DFT results

We ran ωB97M-V//ωB97X-D3(BJ) on the reactant complex of the gas-phase abstraction Pt(CH3)2(cod) + O → Pt(cyclo[CH2CH2CHCHCH2CHCHCH])(CH3)2 + OH (triplet; cod: 1,5-cyclooctadiene) (remark: not checked against measurements) and found that its ΔH(298 K) relative to separated reactants is -73.9 kJ mol⁻¹.
We ran PW6B95-D3(BJ)//ωB97X-D3(BJ) on an intermediate of the gas-phase ligand exchange Co(Me-amd)2 + AlH3 → CoH(Me-amd) + AlH2(Me-amd) (quartet, with both the old and the new bonds; Me-amd: N,N'-dimethylacetamidinate) (remark: not checked against measurements) and found that its ΔH(298 K) relative to separated reactants is -220.6 kJ mol⁻¹.
When the reactant complex of the gas-phase abstraction MoHCp(CO)3 + CH3 → MoCp(CO)3 + CH4 (spin multiplicity 2) is calculated with ωB97M-V//ωB97X-D3(BJ) (remark: not checked against measurements), the ΔH(298 K) relative to separated reactants is -3.6 kJ mol⁻¹.
When an intermediate of the gas-phase abstraction WO2Cl2 + GeH3 → WO2Cl + GeH3Cl (doublet, with both the old and the new bonds, off the path) is calculated with PBE0-D3(BJ)//ωB97X-D3(BJ) (remark: not checked against measurements; strong spin-orbit coupling is left out), the ΔH(298 K) relative to separated reactants is -18.7 kJ mol⁻¹.
We ran ωB97M-V//ωB97X-D3(BJ) on the reactant complex of the gas-phase oxidative addition Rh(EtCp)(CO) + HF → RhH(EtCp)F(CO) (singlet state) (remark: not checked against measurements) and found that its ΔH(298 K) relative to separated reactants is -32.5 kJ mol⁻¹.
We ran r2SCAN-D4//ωB97X-D3(BJ) on the complex of Pt(CH3)2F4 with Al(CH3)2F formed when Pt(CH3)F5 and Al(CH3)3 exchange ligands in the gas phase (spin triplet) (remark: not checked against measurements; a species has a lower, rearranged form; strong spin-orbit coupling is left out; a species is a high-lying triplet, not what would really form) and found that its ΔH(298 K) relative to separated reactants is -579.3 kJ mol⁻¹.
We ran ωB97M-V//ωB97X-D3(BJ) on an intermediate in the oxidative addition reaction Mo(C6H6)(CO)2 + CH4 → MoH(C6H6)(CH3)(CO)2 in the gas phase (singlet state, off-pathway, with both old and new bonds present) (remark: not checked against measurements) and found that its ΔH(298 K) relative to separated reactants is -39.3 kJ mol⁻¹.
When the reactant complex of the gas-phase protolysis Si(CH3)3(N(CH3)2) + CH3C(O)OH → Si(CH3)2(N(CH3)2)(OC(CH3)(O)) + CH4 (singlet state) is calculated with ωB97M-V//ωB97X-D3(BJ) (remark: not checked against measurements), the ΔH(298 K) relative to separated reactants is -44.7 kJ mol⁻¹.
We ran ωB97M-V//ωB97X-D3(BJ) on the complex of Zr(CH3)Cl3 with In(CH3)2Cl formed when ZrCl4 and In(CH3)3 exchange ligands in the gas phase (singlet state) (remark: not checked against measurements) and found that its ΔH(298 K) relative to separated reactants is -73.0 kJ mol⁻¹.
When an intermediate in the gas-phase ligand-exchange reaction MoH(O)2Br + AlH3 → MoH2(O)2 + AlH2Br (singlet, containing the reactant's Mo–Br bond and the product's Mo–H bond but no other reacting bond) is calculated with ωB97M-V//ωB97X-D3(BJ) (remark: not checked against measurements), the ΔH(298 K) relative to separated reactants is -182.2 kJ mol⁻¹.
We ran r2SCAN-D4//ωB97X-D3(BJ) on the reactant complex of the gas-phase ligand exchange Ta(CH3)2F3 + Al(CH3)3 → Ta(CH3)3F2 + Al(CH3)2F (singlet) (remark: not checked against measurements) and found that its ΔH(298 K) relative to separated reactants is -51.1 kJ mol⁻¹.
When the product complex of the gas-phase silylation HfF4 + SiHCl3 → Hf(SiCl3)F3 + HF (singlet) is calculated with r2SCAN-D4//ωB97X-D3(BJ) (remark: not checked against measurements), the ΔH(298 K) relative to separated reactants is 150.1 kJ mol⁻¹.
When the reactant complex of the gas-phase oxidative addition Ru(dmbd)(CO)2 + H2S → RuH(dmbd)(SH)(CO)2 (singlet; dmbd: 2,3-dimethylbutadiene) is calculated with ωB97M-V//ωB97X-D3(BJ) (remark: not checked against measurements), the ΔH(298 K) relative to separated reactants is -91.3 kJ mol⁻¹.
When the complex of Mo(CH3)2Cl3 with Al(CH3)2Cl formed when Mo(CH3)Cl4 and Al(CH3)3 exchange ligands in the gas phase (spin multiplicity 2) is calculated with PBE0-D3(BJ)//ωB97X-D3(BJ) (remark: not checked against measurements), the ΔH(298 K) relative to separated reactants is -150.8 kJ mol⁻¹.
We ran ωB97M-V//ωB97X-D3(BJ) on the reactant complex of the gas-phase ligand exchange TiH2I2 + AlH3 → TiH3I + AlH2I (singlet) (remark: not checked against measurements) and found that its ΔH(298 K) relative to separated reactants is -168.9 kJ mol⁻¹.
We ran ωB97M-V//ωB97X-D3(BJ) on the reactant complex of the gas-phase protolysis Hf(CH3O)2Cl2 + CH3OH → Hf(CH3O)3Cl + HCl (singlet) (remark: not checked against measurements) and found that its ΔH(298 K) relative to separated reactants is -71.7 kJ mol⁻¹.